Computed values

We ran HISS+SOC on the (010) surface of CdHg2S3 [Cc, No. 9] (slab thickness = 18.6 Å) and found that its calculated band gap is 1.70 eV.
When a slab cut parallel to the (101) plane of Lu2BiO2 (thickness t ≈ 7 Å (ordered-cell indices), La substitution at the outermost Lu sites) is calculated with HSE12+SOC, the calculated band gap is 0.00 eV.
We ran r2SCAN on the (110) surface of YPtPdIn [F-43m, No. 216] (slab thickness = 9.5 Å) and found that its calculated band gap is 0.00 eV.
We ran HSEsol+SOC on the (100) surface of YTaGe [P4/nmm, No. 129] (slab thickness = 6.0 Å) and found that its calculated band gap is 0.00 eV.
When the (100) surface of RuRh3 [I4/mmm] (7.5 Å film) is calculated with HSE06, the calculated band gap is 0.00 eV.
When the (10-10) surface of Hf2NiAsP [P6_3/mmc, No. 194] (slab thickness = 9.8 Å) is calculated with r2SCAN, the calculated band gap is 0.00 eV.
When the (110) surface of CaScSe2 [P4/mmm, No. 123] (slab thickness = 14.0 Å) is calculated with HSE06, the calculated band gap is 0.00 eV.
We ran HSE06 on Pb4Ti2ZrSnO12 [Fmm2] and found that its calculated band gap is 3.56 eV.